amorphous SiO2 with 4.1 OH per nm², reaction [C4H9O3P]H* + Mo(NtBu)2(NMe2)2 → [C4H9O3P]Mo(NtBu)2(NMe2)* + HNMe2 (Mo(NtBu)2(NMe2)2 = bis(tert-butylimido)bis(dimethylamido)molybdenum) at a full inhibitor layer of butylphosphonic acid (bound by BuPO3H2 + OH* → PC4H10O3* + H2O; 3.4 per nm²), 1.45 nm² cell, gas at 10 Pa by transition-state theory on ωB97M-V//r2SCAN+rVV10 (remark: not checked against measurements; from a constrained structure, not a true saddle; one patch of a glass that a learned potential made; the slab has a lower form; with estimated vibrations) → log10 of net reaction events per site per second at 150 °C, disregarding competing reactions 3.8, log10 of net reaction events per site per second at 250 °C, disregarding competing reactions 1.7, log10 of net reaction events per site per second at 350 °C, disregarding competing reactions 0.2
3C-SiC (F-43m) with Te on 1.56% of the C sites (7.6×10²⁰ cm⁻³), periodic array of neutral dopants, at the undoped r2SCAN lattice, no spin-orbit coupling by HSE06 on r2SCAN geometries (remark: not checked against measurements) → EF − E_CBM of the pure host at equal electron concentration with a homogeneous compensating background charge 0.668 eV
Ge dangling bond (backed by two Si and one Ge) with added H near the interface of SiO2 on relaxed Si0.5Ge0.5(001), 1.4 Å into the Si0.5Ge0.5 from interface 1 by DFT (r2SCAN) (remark: one site in one model; a lower structure may be missing; the same calculation in HSE06 missed its lab check) → binding energy (positive if bound) relative to interstitial H 8.6 Å into the Si0.5Ge0.5 (Fermi level at the VBM of Si0.5Ge0.5) 2.02 eV, binding energy (positive if bound) relative to interstitial H 8.6 Å into the Si0.5Ge0.5 (Fermi level at mid-gap of Si0.5Ge0.5) 2.08 eV, binding energy (positive if bound) relative to interstitial H 8.6 Å into the Si0.5Ge0.5 (Fermi level at the CBM of Si0.5Ge0.5) 1.55 eV
RhSi(011) surface process NH3* + Cl* → NH2* + HCl* (terminating layer Si, MnP-type crystal, axis order b < a < c) by harmonic transition-state theory on optB88-vdW//rev-vdW-DF2 (remark: the same calculation in rev-vdW-DF2 missed its lab check on barriers; a lower minimum lies just before the saddle) → base-10 logarithm of the per-site forward rate constant in s⁻¹ at 200 °C and unit coverages 2.0, base-10 logarithm of the per-site forward rate constant in s⁻¹ at 300 °C and unit coverages 4.1, base-10 logarithm of the per-site forward rate constant in s⁻¹ at 400 °C and unit coverages 5.6
CH2N adsorbed on Si-terminated ZrSi2(021) (axes c < a < b) by RPBE//rev-vdW-DF2 (remark: the same calculation in rev-vdW-DF2 missed its lab check) → formation energy taking CH4(g), NH3(g) and H2(g) as reference states 1.50 eV
dissociation of an isolated CF3CH2I molecule into CF3CH2 and I⁻ upon capture of a free electron, parent molecule: 1,1,1-trifluoro-2-iodoethane by B2GP-PLYP-D3(BJ)//ωB97X-D3(BJ) (remark: not checked against measurements) → thermodynamic threshold (T = 0 K) -0.67 eV
a-Si3N4 surface bearing 4.3 NH2 groups and 4.3 NH groups per nm², full inhibitor layer of isopropanol (bound by iPrOH → C3H7O* + H*, opening a bond of the surface), 1.16 nm² cell, 1.7 molecules per nm² by ωB97M-V//r2SCAN+rVV10 (remark: r2SCAN+rVV10 missed its lab check on layers' densities and losses; one more molecule would fit; one patch of a glass that a learned potential made; sensitive to the site; the slab has a lower form; this layer may not form) → mean ΔEr per molecule -1.74 eV, reaction energy for refilling the vacancy left by the most weakly bound molecule -1.61 eV
gaseous Zr(vinyl)Cl2, name: dichloro(vinyl)zirconium by ωB97M-V//ωB97X-D3(BJ) (remark: not checked against measurements) → adiabatic electron affinity (anion optimises to a rearranged structure) 2.31 eV
non-crystalline In-Zn oxide of metal composition In:Zn = 1:1, In atom (bonded to 6 O; 3.56 Å from the defect) at interstitial H (charge +1; as a hydroxyl; nearest metals Zn at 2.5 Å, In at 2.6 Å, In at 2.6 Å, Zn at 2.6 Å and Zn at 2.9 Å) by DFT (r2SCAN) (remark: such values missed their lab check, which had only other elements; a learned potential made the glass; includes a lasting rearrangement of the glass; the sign means little, as η is near 1) → quadrupole coupling constant C_Q of ¹¹⁵In -176 MHz, η (EFG) 0.96
amorphous InGaZnO4 of low density (4.75 g/cm³), 9 O atoms (those within 4 Å of the defect) at an O vacancy holding one H (charge +1; as H on metal; the missing O was bonded to 2 In and 1 Zn; nearest metals In at 2.1 Å, Zn at 2.5 Å, In at 2.6 Å, Zn at 2.9 Å and Zn at 3.7 Å) by DFT (r2SCAN) (remark: not checked against measurements; a learned potential made the glass; without the cell's charged background, about 0.2 eV higher per unit of positive charge) → mean initial-state ΔEB(O 1s) relative to the same atoms with no defect 0.28 eV
one Ru atom filling a single Al vacancy 2.1 Å beneath the Al/Co-terminated (110) facet of CoAl by r2SCAN+rVV10 on rescaled rev-vdW-DF2 geometries (remark: the same calculation in rev-vdW-DF2 missed its lab check on pure metals; the slab may have a lower magnetic state; magnetic, but relaxed without spin) → energy to replace one aluminum atom with ruthenium using the elemental solids as reservoirs 2.58 eV
O-vacancy defect with H and F added, near the a-Al2O3/a-InGaZnO4 heterointerface, 1.2 Å into the amorphous Al2O3 from interface 1 by hybrid DFT (HSE06) (remark: one site in one model; includes a wider rearrangement of the stack; a lower structure may be missing; not checked against measurements) → passivation reaction energy (negative if exothermic) exchanging atoms with H2 molecules and F2 molecules, Fermi level at mid-gap of amorphous InGaZnO4 -3.99 eV, passivation reaction energy (negative if exothermic) from HF (Fermi level at mid-gap of amorphous InGaZnO4) -1.09 eV